First-principles data

Formula; Symmetry; System; Functional; Calculated minimum vertical band gap [eV]
GaB3N2P2; Pmm2, no. 25; external pressure of 2 GPa; optB86b-vdW; 1.244